DFT results

According to DFT (r2SCAN), Mg₃V₂O₈ (magnesium orthovanadate) (Cmce, no. 64) (+1% isotropic strain within the (001) plane) has a longest distance from V to its first shell of neighbours of 1.794 Å and a strain normal to the (001) plane of -0.694 %.
At the DFT (r2SCAN) level, Ba₂V₃O₉ (P2₁, no. 4) (+0.75% axial strain in the [001] direction) shows a longest distance from V to its first shell of neighbours of 1.830 Å.
At the DFT (r2SCAN) level, V₅Ru (Cmmm, no. 65) (+0.75% isotropic strain within the (100) plane) shows a longest distance from V to its first shell of neighbours of 3.032 Å and a strain normal to the (100) plane of -0.958 %.
According to DFT (r2SCAN), TaVGa₂ (Amm2, no. 38) (+0.8% isotropic strain within the (001) plane) has a longest distance from V to its first shell of neighbours of 3.346 Å.
At the DFT (r2SCAN) level, V₂Ni (Fmmm, no. 69) (+2% isotropic strain within the (010) plane) shows a longest distance from V to its first shell of neighbours of 2.836 Å and a strain normal to the (010) plane of -2.430 %.
At the DFT (r2SCAN) level, V₂Rh₃ (Immm, no. 71) (at a pressure of 8 GPa) shows a longest distance from V to its first shell of neighbours of 2.897 Å and a change in volume of -2.934 %.
According to hybrid DFT (HSE06), MgVO3 (Cmcm) (-1% uniaxial strain along [001]) has a longest distance from V to its first shell of neighbours of 1.635 Å and a mean transverse strain of 0.220 %.
According to DFT (r2SCAN), Tl3VO4 (Imm2) (-0.75% uniaxial strain along [100]) has a longest distance from V to its first shell of neighbours of 1.729 Å and a mean transverse strain of 0.283 %.